Calculated properties

Formula; Symmetry; Functional; Result
Cu2B2SeS3; C2; DFT-HSE06; "computed least direct gap 2.57 eV; computed band gap with spin-orbit coupling 2.57 eV"
Rb3TcF8; P63mc; DFT-HSE06; computed least direct gap 3.92 eV
tetragonal potassium azide; -; DFT-HSE06; "computed least direct gap 5.53 eV; computed band gap with spin-orbit coupling 5.53 eV"
BaIn2Si3O10; P21/m; DFT-HSE06; "computed least direct gap 4.94 eV; computed band gap with spin-orbit coupling 4.91 eV"
ZnMnO3; Pnma; DFT-HSE06; computed least direct gap 2.26 eV
Rb2CaCd2Te4; C2/m; DFT-HSE06; "computed least direct gap 2.19 eV; computed band gap with spin-orbit coupling 1.98 eV; computed least direct gap with spin-orbit coupling 1.98 eV"
Rb2CaPbCl6; P21/c; DFT-HSE06; "computed least direct gap 5.47 eV; computed band gap with spin-orbit coupling 4.54 eV; computed least direct gap with spin-orbit coupling 4.60 eV"
Sr4MnN4; P-1; DFT-r2SCAN; computed least direct gap 0.60 eV